Simulation summary

W$_{4}$FeB$_{4}$ [C2/m] by GGA-PBEsol -> average volume per atom 10.2 A^3/atom
Bi$_{6}$ZrTe$_{5}$ [P-3m1] by r2SCAN+rVV10 -> magnetic moment per atom 0.00 μB per atom
Bi$_{2}$InO$_{6}$ [P4$_{2}$/mnm] by r²SCAN -> average volume per atom 14.0 A^3/atom
PdCu$_{3}$ [I4/mmm], (112) surface plane by r²SCAN -> γ$_{surf}$ 1.73 J/m^2